DFT results

Q: What does DFT-r2SCAN give for NaPd4Si4 (I422)?
A: The energy of formation is -0.52 eV/atom.

Task: estimate the DFT-PBE result for BaLaDyMgS5 (Cmc21, No. 36).
Answer: energy of formation -2.00 eV/atom